{"compound": "Al2O3", "system": "recoiling O atom, corundum structure, bonded to 4 Al, 190-atom cell at 0 K, kicked along [0.96 -1 0.04 0.74], 29° from pointing at a bonded neighbour, on a line that passes 0.8 Å from the O atom 2.6 Å ahead, one trajectory after a recoil of 46.9 eV", "method": "r²SCAN molecular dynamics", "distance of the struck atom from its site (at 311.82 fs) [Å]": 2.69, "distance of the struck atom from its site (at 469.31 fs) [Å]": 2.66}
{"compound": "Si(100)-(2×1), with one H on each dimer atom", "system": "Zr atom (in Cl3Zr; bonded to 3 Cl, and to Si of the surface) of the adsorbed product of the step Si-H* + ZrCl4 → Si-ZrCl3* + HCl, coverage 0.85 per nm²", "method": "r²SCAN ΔSCF on r²SCAN+rVV10 geometries", "remark": "its lab check passed, but had no case like this; its calibration, in a metal, may not carry over; the product may have lower forms; less sure, as electrons probably drifted into a level that the hole pulls down; less sure for a transition metal in a compound", "core-level Zr 3d5/2 binding energy (from the vacuum level of the adsorbate-free surface, calibrated to one measured line) [eV]": 186.32}
{"compound": "Zn-O cleavage step in wet etching of In, Ga, Zn or Sn oxide (e.g. IGZO or ITO) with aqueous H2SO4 (cluster model Zn(OH)(H2O)2-OZn(OH)(H2O)2)", "system": "with 3 extra waters treated explicitly, 1 mol L⁻¹ preassembled etchant, metal first coordinates the incoming group", "method": "ωB97M-V/SMD//B3LYP-D4", "remark": "this method missed its lab check; the metal has fewer neighbors than in many solids, so may react far more easily than its film; the metal may hold too few waters; ωB97M-V's barriers on metals are below measured ones; forms with a further bridge, which can be much lower, were left out", "gas-phase electronic part of the Gibbs energy barrier at 25 °C [kJ/mol]": 35.7, "continuum solvation part of the Gibbs energy barrier at 25 °C [kJ/mol]": 7.2, "zero-point part of the Gibbs energy barrier at 25 °C [kJ/mol]": -6.4, "thermal enthalpy part of the Gibbs energy barrier at 25 °C [kJ/mol]": -2.1, "entropic (-TΔS) part of the Gibbs energy barrier at 25 °C [kJ/mol]": 4.0}
{"compound": "CuAl2", "space_group": "I4/mcm", "system": "W on Cu's site", "method": "PBEsol", "remark": "not checked against measurements", "formation energy relative to that of W's most stable site (extreme Cu-rich limit, where a native defect costs no energy) [eV]": 0.94, "formation energy relative to that of W's most stable site (extreme Al-rich limit, where a native defect costs no energy) [eV]": 0.00, "formation energy relative to that of W's most stable site (chemical potentials midway between their two extremes) [eV]": 0.27}
{"compound": "low-density amorphous InGaZnO4 (5.53 g/cm³)", "system": "In atom (bonded to 6 O at 2.11 to 2.62 Å), quenched structure 7, no defects", "method": "r2SCAN", "remark": "such values missed their lab check, which had only other elements; a learned potential made the glass", "quadrupole coupling C_Q of ¹¹⁵In [MHz]": -85, "field-gradient asymmetry η": 0.64}
{"compound": "cleavage of iodine from surface-bound MoOI4, with MoOI3 and I both staying adsorbed, on tetragonal MoSi2(112) terminated by silicon", "method": "r²SCAN+rVV10//rev-vdW-DF2", "remark": "this method puts whole depositions too far uphill; the surface itself rearranges", "reaction energy (each species adsorbed separately) [eV]": -1.31}
{"compound": "gas-phase reaction InCl3(OMe2) → InCl3 + Me2O", "method": "a collision-limit estimate on PBE0-D3(BJ)", "remark": "not checked against measurements", "log10 of an upper bound on the high-pressure rate constant in s⁻¹ (200 °C)": 7.5, "log10 of an upper bound on the high-pressure rate constant in s⁻¹ (300 °C)": 9.3, "log10 of an upper bound on the high-pressure rate constant in s⁻¹ (400 °C)": 10.5}
{"compound": "CaSi2", "space_group": "R-3m", "system": "Si vacancy, the 6c Si site whose nearest neighbor is Si at 2.38 Å", "method": "r²SCAN + defect scattering theory", "remark": "not checked against measurements", "residual resistivity in the dilute limit (averaged over directions) [μΩ cm per at.%]": 88.1, "residual resistivity in the dilute limit (along a) [μΩ cm per at.%]": 67.6, "residual resistivity in the dilute limit (along c) [μΩ cm per at.%]": 129}
{"compound": "fluorinated m-ZrO2(001), 7.5 bridging F nm⁻², after an uptake of 0.9 HF nm⁻²", "system": "removal of one surface atom as ZrF4(g), 1.07 nm^2 surface supercell", "method": "RPBE//r²SCAN+rVV10", "remark": "not checked against measurements; an upper bound", "removal energy (at the easiest site found, with any ligands taken from the surface) [eV]": 2.30}
{"compound": "magnesium–hafnium neutral-atom pair in isolation", "system": "head-on impact, CM-frame energies, lowest electronic state obtained", "method": "scalar-relativistic PBE0", "remark": "not checked against measurements; lacks spin-orbit coupling, which matters here", "distance of closest approach (at 1 eV) [Å]": 2.296, "distance of closest approach (at 3 eV) [Å]": 2.034, "distance of closest approach (at 10 eV) [Å]": 1.648, "distance of closest approach (at 30 eV) [Å]": 1.324, "distance of closest approach (at 100 eV) [Å]": 1.016}
{"compound": "4H-SiC", "space_group": "P63mc", "system": "Mn on Si's site, 4H polytype, charge 0, spin 3/2, on the hexagonal site of Si, about C3v symmetry, nucleus: Si with 4 C at 1.88 to 1.89 Å, 3.09 Å from the atom with the most spin, mean of 6 alike", "method": "r²SCAN on HSE06 geometries", "remark": "may be spin-contaminated", "net spin on the atom (in its Voronoi cell) [electrons]": 0.012}
{"compound": "a-Si3N4 with 4.3 NH2/nm² and 4.3 NH/nm²", "system": "MoO2Cl2 adsorbed on a full inhibitor layer of 2,2,6,6-tetramethyl-3,5-heptanedione (enol) (bound by Hthd + NH2* → C11H19O2* + NH3; 1.7 per nm²), simulation cell cross-section 1.16 nm²", "method": "optB88-vdW//r²SCAN+rVV10", "remark": "not checked against measurements; one patch of a glass that a learned potential made; the slab has a lower form", "molecular adsorption energy (negative if bound) [eV]": -0.52}
{"compound": "amorphous In-Ga oxide (In:Ga = 1:5)", "system": "O atom (bonded to 4 Ga; to 3 Ga without the defect; 3.11 Å from the defect) at an O vacancy holding one H (charge -1; as H on metal; the missing O was bonded to 3 Ga; nearest metals Ga at 2.1 Å, Ga at 2.2 Å, Ga at 2.3 Å, Ga at 3.1 Å and Ga at 3.7 Å)", "method": "HSE06 on r²SCAN geometries", "remark": "such values missed their lab check; a learned potential made the glass; metals trap two of the electrons, and in HSE06 such forms are almost never as stable as charge +1; includes a lasting rearrangement of the glass", "quadrupole coupling C_Q of ¹⁷O [MHz]": 2.88}
{"compound": "clean RuAl(110)", "system": "surface Ru atom (bonded to 6 Al and 4 Ru, and to O of the adsorbate; level with the adsorbate-free surface's top heavy atom) beside intact adsorbed CF3COOH, surface coverage 1.00 nm⁻²", "method": "RPBE ΔSCF on r²SCAN+rVV10 geometries", "remark": "its lab check passed, but had no case like this", "core-level Ru 3d5/2 binding-energy shift (relative to the substrate's own line) [eV]": -0.02}
{"compound": "amorphous In-Ga oxide (In:Ga = 3:1)", "system": "O atom (bonded to 3 In and 1 Ga at 1.82 to 2.34 Å), defect-free, quenched sample 3", "method": "HSE06 on r²SCAN geometries", "remark": "such values missed their lab check; a learned potential made the glass", "quadrupole coupling C_Q of ¹⁷O [MHz]": -1.89}
{"compound": "gaseous SnMe2F", "system": "name: fluorodimethyltin", "method": "binary-encounter-Bethe (BEB) theory on Hartree-Fock orbitals with an ωB97M-V threshold", "remark": "not checked against measurements", "total electron-impact ionization cross section at 10 eV [Å²]": 0.291, "total electron-impact ionization cross section at 12 eV [Å²]": 0.689, "total electron-impact ionization cross section at 15 eV [Å²]": 1.42, "total electron-impact ionization cross section at 20 eV [Å²]": 3.63, "total electron-impact ionization cross section at 30 eV [Å²]": 6.91, "total electron-impact ionization cross section at 50 eV [Å²]": 9.62}
{"compound": "NiSi", "space_group": "Pnma", "system": "free-standing 1.5 nm diameter [100] nanowire, 76 atoms per repeat, as Ni38Si38", "method": "PBEsol on rescaled r²SCAN geometries", "remark": "this method missed its lab check on elements' work functions", "work function [eV]": 4.70}
{"compound": "rock-salt LaS", "space_group": "Fm-3m", "system": "r2SCAN structure", "method": "HSE06", "remark": "without dispersion, so weakly bound layers or chains may lie too far apart", "product ρλ of resistivity and mean free path (constant mean free path) [×10⁻¹⁶ Ω m²]": 11.3}
{"compound": "RhCl(OH) → Rh(OH) + Cl (gas phase)", "method": "r²SCAN-D4//ωB97X-D3(BJ)", "remark": "not checked against measurements", "bond dissociation energy at 0 K [eV]": 3.72}
{"compound": "Co replacing Si at the (011) twin boundary of C54-type TiSi2", "system": "0.88 solute atoms per square nanometre, a-axis shortest, c-axis longest", "method": "LDA", "remark": "the functionals differ on the solute's moment", "magnetic moment of the Co solute [μB]": 0.01}
{"compound": "bare NiAl(110)", "system": "surface Ni atom (bonded to H, 6 Al and 4 Ni, and to Si of the adsorbate; level with the adsorbate-free surface's top heavy atom) beside intact adsorbed SiH3, coverage 1.08 per nm²", "method": "r²SCAN+rVV10", "bond length Ni-H [Å]": 1.59, "shortest bond length Ni-Al [Å]": 2.50, "longest bond length Ni-Al [Å]": 2.56, "shortest bond length Ni-Ni [Å]": 2.76, "longest bond length Ni-Ni [Å]": 2.93, "bond length Ni-Si (to the adsorbate) [Å]": 2.36}
{"compound": "SiMe3(NMe2) adsorbed on hydroxylated bixbyite Y2O3(111), with 3.1 bridging OH per nm²", "system": "not dissociated, surface concentration 0.52E14 cm-2", "method": "RPBE-D3//r²SCAN+rVV10", "remark": "not checked against measurements", "adsorption energy (negative if bound) [eV]": -0.89}
{"compound": "V_O + 2 F near the amorphous SiO2/amorphous InGaZnO4 interface, model 2", "system": "z = 1.8 Å into amorphous SiO2, with z = 0 at interface 2", "method": "r2SCAN", "remark": "one site in one model; not checked against measurements", "binding energy (positive if bound) relative to 2 free F atoms (charge 0 before and after) [eV]": 10.21, "binding energy (positive if bound) relative to 2 free F atoms (Fermi level at the VBM of amorphous InGaZnO4) [eV]": 6.28, "binding energy (positive if bound) relative to 2 free F atoms (Fermi level at mid-gap of amorphous InGaZnO4) [eV]": 7.79, "binding energy (positive if bound) relative to 2 free F atoms (Fermi level at the CBM of amorphous InGaZnO4) [eV]": 9.30}
{"compound": "Hf single atom + V_S(top) in free-standing 1H-NbS2 monolayer", "method": "rev-vdW-DF2", "remark": "not checked against measurements", "barrier to pass through the sheet from where it lands (from above) [eV]": 1.71, "barrier to pass through the sheet from where it lands (from below) [eV]": 1.84}